Simulation summary

MoB (C2/c), Mg_{Mo} defect, 1 of 14 replaced by r2SCAN => lattice constant a 3.165 Å, lattice constant b 8.485 Å, lattice constant c 3.075 Å, mean distance from the doped site to its 7 nearest neighbours 2.382 Å, change in volume per atom 0.243 %
BeRbCl₃ (C2/m), Clᵢ⁰ defect, cell size N_atoms = 30 by HSE06 => calculated widest gap near the Fermi level 4.400 eV, calculated gap between filled and empty levels 2.189 eV, net spin moment of the cell 1 μB, largest spin moment on one atom 0.378 μB
V₃Te₄Se₂ (Cm) by r²SCAN+D3(BJ) => density of states within about 0.4 eV of the Fermi level 0.585 states/eV per atom, energy of mixing from VTe2 and VSe2 in the C2/m structure 7.901 meV/atom
Hf2Ir2CoNiAl2 (P-4m2), Ga substituting for Al, 25% Ga by PBEsol => lattice constant a 4.362 Å, lattice constant c 6.143 Å, mean distance from the doped site to its 8 nearest neighbours 2.691 Å, change in volume per atom -0.035 %